DFT results

Calculations on Pd₃Th₂Ge₄ (Amm2) with r2SCAN yield a magnetization M of 0.00 Bohr magnetons per atom.
Calculations on Zr6MoSb2 (P-62m) with PBEsol yield a magnetization M of 0.00 Bohr magnetons per atom.